| Crystal | Space group | Theory | Remark | Heat of formation [eV atom⁻¹] |
|---|---|---|---|---|
| V₂WC₃ | #8 | DFT (PBEsol) | - | -0.18 |
| Ga₂PdY | #166 | r2SCAN meta-GGA | - | -0.78 |
| Hg₅S₂SeTe₂ | #12 | DFT (PBEsol) | - | -0.08 |
| Ga₂Ti₃HfN₂ | #156 | DFT-LDA | doubtful: it includes the strain energy of another functional's geometry | -1.42 |
| Cu2CdSiSeSTe2 | P1 | HSE06 hybrid DFT | - | -0.43 |
| CuK₂Br | #63 | r2SCAN+D3(BJ) | - | -0.83 |
| MnSF | #156 | HSE06 hybrid DFT | not the ground state; doubtful: it includes the strain energy of another functional's geometry | -1.49 |
| Au₆PdIn | #139 | DFT (PBEsol) | - | -0.15 |
| TlK₂AsCl₆ | #146 | optB88-vdW | - | -1.49 |
| Pt₂CoTi₃Ge₃ | #155 | r2SCAN+rVV10 | - | -0.71 |
| InMg₂NaSe₄ | #121 | HSE06 hybrid DFT | - | -1.17 |
| GaInAg₂O₄ | #51 | DFT (PBEsol) | - | -1.16 |
| ZrMg₂O₄ | #12 | r2SCAN+D3(BJ)-ATM | doubtful: it includes the strain energy of another functional's geometry | -3.23 |
| InIr₂Hf | #123 | DFT (PBEsol) | - | -0.57 |
| AlB2P3 | P3m1 | r2SCAN+D3(BJ) | doubtful: it includes the strain energy of another functional's geometry | -0.31 |
| ZnPbAsSb | Cc | DFT (PBEsol) | - | 0.06 |
| KTlSn2Br6 | R3 | PBEsol+SOC | doubtful: it includes the strain energy of another functional's geometry | -1.09 |
| CuCaSiGe₂ | #107 | AM05 | - | -0.32 |
| CaAl2Si2-type BaMg2As2 | P-3m1 | WC | doubtful: it includes the strain energy of another functional's geometry | -0.97 |
| ScLu₃S₄F₄ | #107 | HSE06 hybrid DFT | - | -3.05 |
| Cu₂AgPd₃ | #164 | r2SCAN meta-GGA | - | -0.08 |
| SnSr₂ | #225 | PET-OMat-S (machine-learned potential) | - | -0.60 |
| AlAgZr₂ | #123 | r2SCAN+rVV10 | - | -0.29 |
| V₂MoN | #12 | mBEEF | doubtful: it includes the strain energy of another functional's geometry | -0.60 |
| SiBiTe₃ | #162 | PET-OMAD-S+D3(BJ) (machine-learned potential) | - | -0.13 |
| Nb6C2N | P312 | MACE-MPA-0 (machine-learned potential) | - | -0.61 |
| CdZrCu4 | F-43m | MS-PBEl | - | -0.19 |
| Li₄TeS₃ | #1 | r2SCAN+D3(BJ)-ATM | doubtful: it includes the strain energy of another functional's geometry | -1.04 |
| FeAgI₄ | #82 | MACE-MPA-0 (machine-learned potential) | not the ground state | -0.39 |
| CaIr₂SiPb | #107 | r2SCAN meta-GGA | - | -0.57 |
| AlGa₃N₃Sb | #160 | optB88-vdW | doubtful: it includes the strain energy of another functional's geometry | -0.17 |
| HgSnAsSb | R3m | HSE06 hybrid DFT | doubtful: it includes the strain energy of another functional's geometry | -0.02 |